We ran PBEsol+DMFT on the tetragonal BaRuIrGe<sub>2</sub> (100) surface in I-4m2 (4.3 Å film) and found that its largest long-lived d-shell local moment in the paramagnetic state is 0.314 μB, its max. instantaneous d moment is 1.485 μB and its quasiparticle mass enhancement is 1.208. When cubic HfMn in Fd-3m is calculated with PBEsol+DMFT, the largest long-lived d-shell local moment in the paramagnetic state is 0.618 μB and the max. instantaneous d moment is 2.134 μB. We ran PBEsol+DMFT on Ti3CrN4 in Cmmm and found that its largest long-lived d-shell local moment in the paramagnetic state is 1.473 μB, its max. instantaneous d moment is 2.224 μB and its quasiparticle mass enhancement is 2.673. We ran PBEsol+DMFT on the hexagonal Pt<sub>5</sub>Ni (10-10) surface in P-62m (4.1 Å film) and found that its largest long-lived d-shell local moment in the paramagnetic state is 0.609 μB, its max. instantaneous d moment is 1.062 μB and its quasiparticle mass enhancement is 1.286.